DFT results

Within r2SCAN+D3(BJ), TiHf2NbO8 (C222) (remark: doubtful: it includes the strain energy of another functional's geometry) is found to have an E_form of -3.39 eV/atom.